DFT (PBEsol) predicts that Fe2CoPd in Cmmm (-1% biaxial strain in the (010) plane) has a longest distance from Fe to its first shell of neighbours of 2.736 Å and a strain normal to the (010) plane of 1.664 %.
DFT (PBE) gives goethite (HFeO2) in #62 (ε_[100] = +1%, uniaxial) a longest distance from Fe to its first shell of neighbours of 2.176 Å and a mean transverse strain of -0.285 %.
DFT (PBEsol) gives FeB in Pnma (+1% uniaxial strain along [001]) a longest distance from Fe to its first shell of neighbours of 2.143 Å and a mean transverse strain of -0.308 %.
DFT (PBEsol) gives MnFeNiO4 in #74 (ε_[100] = +1.6%, uniaxial) a longest distance from Fe to its first shell of neighbours of 1.896 Å and a mean transverse strain of -0.548 %.